Simulation summary

With hybrid DFT (HSE06), we obtain for interstitial Au in MgZn3Se4 (space group P-43m) (an ordered alloy) a distance from the Au atom to its nearest neighbour, Se (charge +1) of 2.40 Å and a distance from the Au atom to its nearest neighbour, Zn (charge -1) of 2.70 Å.